Computed values

DFT (r2SCAN) gives Al1 Hf2 (space group P6_3/mmc) (on the lattice of Nb2Al) an average distance from each atom to its closest neighbor of 2.708 angstrom and a mean distance between the Hf site and its first-shell neighbors of 2.936 angstrom. BEEF-vdW gives Ag2 Pb1 Se1 Te2 (space group Cmc2_1) (on the lattice of Ag2SnSeTe2) a D(E) averaged from about 0.4 eV below to about 0.4 eV above EF of 0.518 states/eV per atom.